First-principles data

Ag₂Cu in P-3m1 by N12 => electronic density of states near the Fermi level (within about 0.4 eV) 0.273 states/eV per atom
MgZr12Al3 in P4/mmm, Ge substituting for Al (site 1 of 2), 1 in 6 by HSE06 hybrid DFT (remark: doubtful: it includes the strain energy of another functional's geometry) => ΔE_sub -0.29 eV
NiAgCu₄Al₂ in R3m, (11-20) face, 8.3 Å thick by DFT (PBEsol) => surface energy per unit area 1.51 J/m^2
Mg₂NiSi in P6₃/mmc, (10-10) face, 7.1 Å thick by HSE12s (remark: doubtful: it includes the strain energy of another functional's geometry) => surface energy per unit area 1.36 J/m^2
SnGe₅ in P6₃mc, As atom occupying a Ge lattice site (site 4 of 5), 1-in-40 replacement by MACE-MPA-0 (machine-learned potential) => ΔE_sub 0.09 eV
Sr₂Pt₄Si₃ in C2, neutral Sr-on-Pt antisite (4-fold site), 36-atom supercell, referenced to the pure elements by r2SCAN meta-GGA (remark: doubtful: the cells may differ in a second way, such as a distortion that only some of them made, so their differences needn't come from the stated change) => energy of formation 2.36 eV
Ti₂Fe in I4/mmm, (110) face, 12.5 Å thick by r2SCAN meta-GGA => electronic density of states near the Fermi level (within about 0.2 eV) 0.843 states/eV per atom
PdAu₂Zn₆ in C2/m, (100) face, 8.3 Å thick by mBEEF (remark: doubtful: it includes the strain energy of another functional's geometry) => surface energy per unit area 1.10 J/m^2
La₂Pd₃Ga₄Sn in P-4m2, neutral La-on-Ga antisite (site 3 of 3), simulation box of 30 atoms by r2SCAN meta-GGA => electronic density of states near the Fermi level (within about 0.4 eV) 0.485 states/eV per atom
Pt3Al in Pm-3m, Pd substituting for Pt, 1 in 24 by r2SCAN meta-GGA => unit-cell parameter a 3.888 Å, average distance from the dopant site to its 12 nearest neighbors 2.747 Å, change in average atomic volume -0.061 %
In₂STe₂ in Fdd2, neutral In vacancy, simulation box of 30 atoms by DSH => calculated max. energy gap near EF 1.872 eV, calculated occupied-unoccupied gap 1.872 eV, total spin moment ms of the cell 1 Bohr magnetons, highest spin magnetic moment among all atomic sites 0.394 Bohr magnetons
Zr₂V₃Mn in R-3m, Ti atom occupying a Zr lattice site, 1-in-8 replacement by mTASK => electronic density of states near the Fermi level (within about 0.4 eV) 0.957 states/eV per atom
SrPbSi in Pnma by MACE-MPA-0 (machine-learned potential) => formation enthalpy -0.21 eV per atom
RbFeS₂O₈ in P-3, neutral O vacancy (4-fold site), simulation box of 36 atoms by DFT (PBEsol) (remark: not the ground state; doubtful) => calculated max. energy gap near EF 0.544 eV
MgSn2Sb2 in Cmc21, (010) surface, 8.6 Å film by HSE03 => calculated min. direct gap 0.257 eV
FeIr₂Rh in I4/mmm by TM (remark: doubtful: it includes the strain energy of another functional's geometry) => formation enthalpy -0.04 eV per atom
In₄N₃P in Pm, neutral interstitial P, 32-atom supercell, referenced to the pure elements by DFT (PBEsol) => energy of formation 1.99 eV
TiPd₂ in I4/mmm, Au atom occupying a Pd lattice site, 1-in-18 replacement by optPBE-vdW => electronic density of states near the Fermi level (within about 0.4 eV) 0.647 states/eV per atom
GdCoC₂ in Cc by DFT (PBEsol) => cell volume per atom 11.9 A^3/atom
IrSnSe₄ in C2/m by optB86b-vdW (remark: doubtful: it includes the strain energy of another functional's geometry) => formation enthalpy -0.31 eV per atom
MgI₂ in P3m1, two-dimensional structure, number of layers: 4 by PBEsol+D3(BJ) => electron effective mass 0.63 m_e
MnP-type FeAs in Pnma, (001) surface, 5.9 Å film by PBEsol+DMFT (remark: not the ground state) => largest persistent d-electron local moment in the paramagnet 1.666 Bohr magnetons, instantaneous d-shell moment (maximum over sites) 2.222 Bohr magnetons, quasiparticle mass enhancement 1/Z 3.006
Hf₄Zr₃C₇ in Cm, B atom occupying a C lattice site (site 4 of 7), 1-in-21 replacement by DFT (PBEsol) => ΔE_sub 1.06 eV
Pb₇S₅Se₂ in P-1 by WC (remark: doubtful) => harmonic mean of the directional hole effective masses 0.125 m_e
ZrRhGe in Pnma, (010) face, 6.0 Å thick by vdW-DF2 (remark: doubtful: it includes the strain energy of another functional's geometry) => surface energy per unit area 1.37 J/m^2
AgGaP₂SeS₅ in P1 by HSE06+D3 => median photon energy hν for optical transitions 6.789 eV, ΔH_mix relative to AgGaP₂S₆ (C2) and AgGaP₂Se₆ (C2) 1.171 meV/atom
TaRu2Fe in Fm-3m, (110) surface, 6.5 Å film by PBEsol+SOC => work function Φ 4.82 eV
Ba₂SnBi₂ in Cmc2₁, (100) face, 4.7 Å thick by DFT (PBEsol) => surface energy per unit area 0.48 J/m^2
Si₇CGe₆ in R3, Al atom occupying a Si lattice site (site 3 of 3), 1-in-14 replacement by r2SCAN meta-GGA => unit-cell parameter a 10.03 Å, length of lattice vector c 9.348 Å, average distance from the dopant site to its 4 nearest neighbors 2.426 Å, change in average atomic volume 0.670 %
Ti₄SiC₂S in P-6m2, (11-20) face, 6.2 Å thick by HSE06 hybrid DFT (remark: doubtful: it includes the strain energy of another functional's geometry) => surface energy per unit area 2.46 J/m^2
KBPO₄F in Cc, Al atom occupying a B lattice site, 1-in-6 replacement by DD-r2SCANH => calculated max. energy gap near EF 10.72 eV, calculated occupied-unoccupied gap 10.72 eV
WAlO₄ in Cmmm, Mo atom occupying a W lattice site, 1-in-4 replacement by WC (remark: doubtful: it includes the strain energy of another functional's geometry) => ΔE_sub 0.38 eV